First-principles data

RPBE-D3//r²SCAN+rVV10 predicts that EtNH2 adsorbed on α-cristobalite SiO2(101) with 4.9 single silanols per nm² (coverage 0.61 per nm², intact) (remark: the same calculation in r2SCAN+rVV10 missed its lab check) has an adsorption energy (negative if bound) of -0.87 eV. rev-vdW-DF2//r²SCAN+rVV10 predicts that H2S-adsorbed fluorinated α-Al2O3(0001) slab with 5.1 terminal and 5.1 bridging F per nm² (coverage 0.73 per nm², intact) (remark: not checked against measurements) has an adsorption energy (negative if bound) of -0.58 eV. r²SCAN+rVV10 gives XeF2 adsorbed on amorphous HfO2 with 6.7 OH per nm² (coverage 0.84 per nm², intact) (remark: not checked against measurements; one small patch, and a learned potential made the glass; at best metastable, as a reacted form is lower in r2SCAN+rVV10) an adsorption energy (negative if bound) of -0.74 eV. r²SCAN+rVV10 gives SiHMe3 adsorbed on bare Si(100), with buckled dimers (p(2×2)) (coverage 0.85 per nm², intact) (remark: this method missed its lab check) an adsorption energy (negative if bound) of -0.89 eV. r²SCAN+rVV10 gives HfCl4 adsorbed on a clean 4H-SiC (11-20) slab (coverage 0.93 per nm², intact) (remark: this method missed its lab check) an adsorption energy (negative if bound) of -3.04 eV. rev-vdW-DF2 gives N2H4 on NH-precovered Mo(110) (7.1 NH/nm²) (1.12 nm² cell) (remark: this method missed its lab check on clean surfaces; the layer has a lower arrangement that the search missed; the search may have missed a lower arrangement of the layer) an adsorption energy (negative if bound) of -1.05 eV and a change in adsorption energy from the clean surface (positive if weaker) of 0.68 eV. RPA+rSE@PBEsol//r²SCAN+rVV10 gives AlMe2Cl adsorbed on β-Si3N4(0001) with 6.0 NH2 and 6.0 NH per nm² (coverage 0.67 per nm², intact) (remark: not checked against measurements; counts from the monomer, though the vapour can be largely dimers) an adsorption energy (negative if bound) of -1.69 eV. vdW-DF2 gives SH adsorbed on bare Cu(111) (coverage 1.14 per nm², intact) (remark: the same calculation in r2SCAN+rVV10 missed its lab check) an adsorption energy (negative if bound) of -2.15 eV. r²SCAN+rVV10 predicts that the GeH4/m-ZrO2(-111) adsorption system, fluorinated surface with 18.0 fluorine atoms/nm² (coverage 0.75 per nm², intact) (remark: not checked against measurements; the surface is metastable, as it has a lower form) has an adsorption energy (negative if bound) of -0.31 eV. rev-vdW-DF2 predicts that SiCl2/Ru(0001), clean surface (coverage 0.99 per nm², intact) (remark: the same calculation in r2SCAN+rVV10 missed its lab check; at best metastable, as a reacted form is lower in r2SCAN+rVV10) has an adsorption energy (negative if bound) of -3.36 eV. RPBE-D3//r²SCAN+rVV10 predicts that TiCl4 adsorbed on GaN(10-10), with one OH on each top Ga and one H on each top N (coverage 1.01 per nm², intact) (remark: not checked against measurements) has an adsorption energy (negative if bound) of -1.45 eV. r²SCAN+rVV10 gives TiI4/Co(0001), clean surface (coverage 1.19 per nm², intact) (remark: this method missed its lab check; partly dissociated, with a bond stretched by over 18%) an adsorption energy (negative if bound) of -4.86 eV. RPBE//rev-vdW-DF2 gives SiFI3(ads) on NiSi2(111) with Si termination (remark: the same calculation in rev-vdW-DF2 missed its lab check) an adsorption energy (negative if bound) of 0.34 eV and a formation energy (against HF(g), SiH4(g), HI(g) and H2(g)) of -2.47 eV. RPBE//rev-vdW-DF2 predicts that Al(acac)(CH3)2 adsorbed on Rh(111) (acac: acetylacetonate) (remark: the same calculation in rev-vdW-DF2 missed its lab check; a bond is so stretched that an adsorbate may be little more than its pieces; some starts fell apart, so it may be short-lived) has an adsorption energy (negative if bound) of 0.54 eV and a formation energy (against Al(s), CH4(g), H2O(g) and H2(g)) of 6.33 eV. rev-vdW-DF2 predicts that BH3 adsorbed on W(110) (remark: this method missed its lab check) has an adsorption energy (negative if bound) of -3.16 eV. rev-vdW-DF2 gives Al(iPr-amd)(C2H5)2 adsorbed on Al-terminated θ-CuAl2(001) (iPr-amd: N,N'-diisopropylacetamidinate) (remark: this method missed its lab check) an adsorption energy (negative if bound) of -1.01 eV and a formation energy (against Al(s), CH4(g), NH3(g) and H2(g)) of 7.21 eV.